{"compound": "B4N3P", "space_group": "Imm2", "method": "PBEsol+D3(BJ)", "average electron effective mass [m_e]": 0.33}
{"compound": "InSc6YN8", "space_group": "#65", "system": "under biaxial strain of +4.5% in the (001) plane", "method": "GGA-PBE", "average electron effective mass [m_e]": 0.27}
{"compound": "In3ScO6", "space_group": "#164", "method": "GGA-PBE", "average electron effective mass [m_e]": 0.23}
{"compound": "PtSn2HfSe8", "space_group": "#12", "method": "rSCAN", "remark": "doubtful", "average electron effective mass [m_e]": 0.31}
{"compound": "TiSiO4", "space_group": "I41md", "system": "on the lattice of GeSiO4", "method": "r²SCAN", "average electron effective mass [m_e]": 2.07}
{"compound": "WMo3SeTe7", "space_group": "P3m1", "system": "-0.75% biaxial strain in the (0001) plane", "method": "r²SCAN+rVV10", "average electron effective mass [m_e]": 0.55}
{"compound": "Ga5P4As", "space_group": "R3m", "method": "LDA", "average electron effective mass [m_e]": 0.31}
{"compound": "yttrium orthoaluminate", "space_group": "#155", "system": "-1.2% uniaxial deformation along [1-100]", "method": "WC", "average electron effective mass [m_e]": 0.48}
{"compound": "Ga3InO6", "space_group": "#8", "system": "-1% uniaxial deformation along [100]", "method": "GGA-PBE", "average electron effective mass [m_e]": 0.20}
{"compound": "beta-silicon nitride", "system": "+1.2% uniaxial deformation along [1-100]", "method": "GGA-PBEsol", "average electron effective mass [m_e]": 0.50, "lab value": "Si3N4 (amorphous): electron mass = 0.5 m_e (film, approximate value)"}
{"compound": "AgBr", "space_group": "F-43m", "method": "r²SCAN", "average electron effective mass [m_e]": 0.24, "lab value": "AgBr (Fm-3m): electron mass = 0.287 m_e (polaron)"}
{"compound": "rutile stannic oxide", "system": "shear strain of +2.25% between the [100] and [001] directions", "method": "GGA-PBE", "average electron effective mass [m_e]": 0.17, "lab value": "unstrained SnO2 (rutile, P42/mnm): electron mass = 0.24 m_e"}
{"compound": "BaPbZr2O6", "space_group": "P4/mmm", "method": "GGA-PBEsol", "average electron effective mass [m_e]": 0.91}
{"compound": "ScLiAg2Cl6", "space_group": "#225", "system": "under 3 GPa", "method": "r²SCAN", "average electron effective mass [m_e]": 0.37}
{"compound": "strontium aluminum tantalate", "space_group": "#123", "system": "under biaxial strain of +1% in the (001) plane", "method": "r²SCAN", "remark": "doubtful", "average electron effective mass [m_e]": 0.44}
{"compound": "calcium bromide chloride", "space_group": "#10", "system": "+2.4% (001) biaxial strain, out-of-plane dimension fixed", "method": "GGA-PBE", "average electron effective mass [m_e]": 0.60}
{"compound": "Sb2CO5", "space_group": "#44", "method": "PBE+D3(BJ)", "average electron effective mass [m_e]": 0.57}
{"compound": "rhombohedral LN", "space_group": "#161", "system": "under biaxial strain of -0.75% in the (0001) plane", "method": "RPBE", "remark": "doubtful", "average electron effective mass [m_e]": 1.21}
{"compound": "In2Ga3Al3N8", "space_group": "Cm", "system": "+1.5% uniaxial strain along [001], other dimensions held", "method": "GGA-PBE", "remark": "doubtful: the differences between the cells may be largely numerical noise or rounding", "average electron effective mass [m_e]": 0.16}
{"compound": "Al8AsPSb6", "space_group": "#38", "system": "shear strain of +3.6% between the [001] and [100] directions", "method": "LDA", "average electron effective mass [m_e]": 0.16}
{"compound": "ZrAg2BaTe4", "space_group": "#35", "system": "under 4 GPa", "method": "GGA-PBE", "average electron effective mass [m_e]": 0.34}
{"compound": "BiMnS2Cl", "space_group": "#12", "method": "SCAN", "average electron effective mass [m_e]": 0.54}
{"compound": "YScIn2N4", "space_group": "Pmm2", "system": "+0.8% uniaxial strain along [100]", "method": "GGA-PBE", "average electron effective mass [m_e]": 0.19}
{"compound": "Al5P4As", "space_group": "#44", "method": "optB88-vdW", "remark": "doubtful", "average electron effective mass [m_e]": 0.34}
{"compound": "TiHfPb2O6", "space_group": "#44", "method": "GGA-PBEsol", "average electron effective mass [m_e]": 0.85}
{"compound": "cubic rubidium zinc fluoride", "system": "under biaxial strain of +2% in the (110) plane", "method": "PBE+D3", "average electron effective mass [m_e]": 0.45}
{"compound": "TiSiC2", "space_group": "#156", "system": "under biaxial strain of +3% in the (0001) plane", "method": "optB88-vdW", "average electron effective mass [m_e]": 0.83}
{"compound": "Sn4ZnMgO10", "space_group": "#38", "method": "GGA-PBEsol", "average electron effective mass [m_e]": 0.24}
{"compound": "CdI2-type MgI2", "space_group": "P-3m1", "method": "LDA", "average electron effective mass [m_e]": 0.45}
{"compound": "Pb2ZrSnO6", "space_group": "P4mm", "method": "r²SCAN", "average electron effective mass [m_e]": 0.35}
{"compound": "hafnia", "space_group": "#29", "system": "under biaxial strain of +0.8% in the (010) plane", "method": "WC", "average electron effective mass [m_e]": 1.81}
{"compound": "AlIn3P4", "space_group": "#6", "method": "LAK", "average electron effective mass [m_e]": 0.15}